Compound	Space group	Case	Functional	Remark	Electron effective mass [electron masses]	experiment
HfSi2O6	C222	-	PBEsol	-	0.57	-
tantalum(V) oxide	Pmm2	-	r2SCAN+rVV10	-	0.59	-
BiAlSe2Te	R3m	-	PBE+D3(BJ)	-	0.23	-
InScO3	P6_3/mmc	+1.5% equibiaxial strain in (0001)	rev-vdW-DF2	-	0.29	-
AgScF4	R-3m	in the unit cell of NaScF4	PBE	-	0.61	-
ordered K0.5Na0.5Pt2Se1.5S1.5	Cm	-	PBE	doubtful	0.40	-
PbZnO2	P4mm	under uniaxial strain of +2.4% in the [110] direction	LDA	-	0.70	-
rutile titania	P4_2/mnm	+1.5% biaxial strain parallel to (001), zero out-of-plane strain	PBE	doubtful	0.85	unstrained TiO2 (anatase, I41/amd): electron mass 1 m_e (approximate)
TiSiC2	P3m1	in the unit cell of ZrSiC2	PBEsol	-	0.76	-
ZnPb3O4	P4mm	+1% uniaxial strain along [100], other dimensions held	PBE+D3(BJ)	doubtful	0.53	-
Sc6InN7	Immm	-	LDA	doubtful: the gap is so narrow that the bands may be inverted	0.24	-
ordered Sn0.5Si0.5O2	Cc	under uniaxial strain of +1.2% in the [010] direction	PBEsol	-	0.55	-
defect chalcopyrite CdAl2Te4	I-4	-	rSCAN	-	0.31	-
ordered CuIn0.5Al0.5O2	C2/m	-1% equibiaxial strain in (001)	r2SCAN	-	0.55	-
zincblende zinc telluride	-	-	AM05	-	0.09	electron mass 0.12 m_e (cubic (Td), single crystal)
HfZr3O8	Amm2	-	PBEsol	-	0.80	-